DFT results

| Compound | Space group | Method | Remark | Result |
|---|---|---|---|---|
| C3Nb2P3Zr4 | No. 15 | r2SCAN | - | mean Bader charge (Zr) 1.83 e; mean Bader charge (Nb) 1.57 e; mean Bader charge (C) -2.02 e; mean Bader charge (P) -1.46 e |
| Br4GdH2Y | No. 187 | r2SCAN+rVV10 | - | mean Bader charge (Gd) 1.90 e; mean Bader charge (Y) 2.01 e; mean Bader charge (H) -0.63 e; mean Bader charge (Br) -0.67 e |
| C26H18Mn4N20O10 | P-1 | r2SCAN+rVV10 | - | net magnetic moment 0.00 μB per atom |
| Mn4NbTi | No. 160 | r2SCAN | - | mean Bader charge (Ti) 1.28 e; mean Bader charge (Nb) 0.65 e; mean Bader charge (Mn) -0.48 e |
| La2Zn7Ge | P-4m2 | r2SCAN | - | shear modulus 38.0 GPa; Young's modulus 98.1 GPa; Poisson ratio 0.29; density 6.94 g/cm³; hydrostatic bulk modulus 77.7 GPa; universal anisotropy index 0.34 |
| MgMn2Fe2(PO4)4 | P1 | r2SCAN+U | - | electrons per atom (filled shells, O 2p) 5.1; band centre from the valence band top (filled shells, O 2p) -4.65 eV |
| alpha-zirconium oxide phosphate | - | r2SCAN | - | shear modulus 49.6 GPa; Young's modulus 125 GPa; Poisson ratio 0.26; density 3.72 g/cm³; hydrostatic bulk modulus 64.9 GPa; universal anisotropy index 2.6 |
| BFH4NO4P | No. 198 | r2SCAN | elastically unstable | elastic constant (C11) 31.7 GPa; elastic constant (C12) 62.4 GPa; elastic constant (C44) 19.8 GPa |
| Ga3RuSc3Sn2 | No. 189 | r2SCAN | - | field gradient Vzz (Sc) -1.68 ×10²¹ V/m²; field gradient's asymmetry (Sc) 0.62; quadrupole coupling size (Sc) 8.95 MHz; highest NQR line (Sc) 1.84 MHz; field gradient Vzz (Ru) 1.60 ×10²¹ V/m²; field gradient's asymmetry (Ru) 0.00 |
| FH3Sr2 | No. 26 | r2SCAN shifted to the HSE06 gap | - | refractive index at 589 nm (along a) 1.80; refractive index at 589 nm (along b) 1.83; refractive index at 589 nm (along c) 1.82 |
| CuLaRaS3 | No. 63 | r2SCAN+rVV10 | - | nearest neighbours (Cu–S) 2.34 Å; nearest neighbours (La–S) 2.82 Å; nearest neighbours (Ra–S) 3.24 Å |
| cubic cesium europium chloride | - | r2SCAN+rVV10 shifted to the HSE06 gap | - | onset of direct absorption at 10 per μm 3.41 eV; direct absorption at 589 nm 0.00 per μm; efficiency of an ideal solar cell 0.5 μm thick by direct absorption 3.3 % |
| CuMg6CoO8 | P4/mmm | r2SCAN | - | mean spins with what they induce (Co) 2.01 μB |
| GaLa3 | No. 194 | r2SCAN | - | elastic constant (C11) 55.9 GPa; elastic constant (C12) 30.5 GPa; elastic constant (C13) 27.9 GPa; elastic constant (C33) 76.1 GPa; elastic constant (C44) 23.2 GPa |
| brannerite-type copper metavanadate | No. 12 | r2SCAN | - | net magnetic moment 0.00 μB per atom |
| CrLi2O3 | No. 15 | r2SCAN+U | - | energy above hull 3 meV/atom; density 3.19 g/cm³ |